First-principles data

compound & space group & case & method & remark & result \\
\hline
germanium & Fd3̄m & interstitial chromium at a coherent (111) twin boundary, charge state +1 & r2SCAN (VASP) & not checked against measurements & segregation energy for the most stable site in the planar fault, with negative values meaning binding -0.071 eV \\
one Ta_N substitutional defect at 0.8 Å depth under the ε-TaN(101̄1) surface with N termination & - & Ta shifts off the site during geometry optimization & rev-vdW-DF2 & this method missed its lab check on pure metals; reference state: metastable, as a structure with a displaced host atom lies over 1 eV lower & solute segregation energy (zero at the corresponding site 4.8 Å deep, negative where this site is more stable) -7.06 eV \\
hafnium & P6₃/mmc & Ni replacing Hf at the I2 fault, (0001) plane, & r2SCAN & not checked against measurements; the reference site may not be converged; a lower structure may be missing & segregation energy at the site closest to the fault plane (negative = bound) -0.106 eV; minimum segregation energy among sites near the fault, negative if attractive -0.192 eV \\
nickel monoaluminide & Pm3̄m & substitutional V on the Al sublattice at an anti-phase boundary on (112), R = 1/2[111̄] & RPBE on r2SCAN geometries & not checked against measurements; the guest's magnetic state differs between sites & segregation energy at the site closest to the fault plane (negative = bound) -0.276 eV \\
gallium phosphide & F4̄3m & interstitial sodium at a coherent (111) twin boundary, rotation-type twin, total supercell charge +1 & HSE06 on r2SCAN geometries (VASP) & not checked against measurements; uncertain by about 0.005 eV from the potential step across the fault & minimum segregation energy over sites in the planar fault, for the side of the polar fault on which the defect has the lower energy, negative if bound to the fault -0.542 eV \\
Pt & Fm-3m & As on Pt's site at the coherent twin boundary on (111) & r2SCAN & not checked against measurements & segregation energy at the site closest to the fault plane (negative = bound) -0.095 eV \\
cadmium selenide & P6₃mc & I replacing Se at the I2 fault, (0001) plane,, charge state +1 & PBEsol on rescaled r2SCAN geometries (VASP) & not checked against measurements; uncertain by about 0.01 eV from the potential step across the fault & dopant segregation energy at the site closest to the fault plane, taken from the side of the polar fault with the lower dopant energy, negative values meaning segregation is favored 0.019 eV; minimum segregation energy over sites near the planar fault, for the side of the polar fault on which the defect has the lower energy, negative if bound to the fault 0.004 eV \\
Si/Ti-terminated Ti₅Si₃(0001) with one Si atom 2.6 Å below the surface replaced by I & - & - & BEEF-vdW on rescaled rev-vdW-DF2 geometries & the same calculation in rev-vdW-DF2 missed its lab check on pure metals; reference state: run without spin, though it may be magnetic & solute segregation energy (zero at the corresponding site 5.1 Å deep, negative where this site is more stable) -0.06 eV \\
silicon carbide & P6₃mc & H interstitial at the (4,4) quadruple Shockley stacking fault on the (0001) plane, 4H polytype, Zhdanov notation read towards the Si face, charge state +1 & HSE06 on r2SCAN geometries (VASP) & not checked against measurements; a relaxation didn't converge; uncertain by about 0.01 eV from the potential step across the fault & segregation energy at the lowest site near the fault centre, negative if bound, from the lower-energy side of the polar fault 0.074 eV \\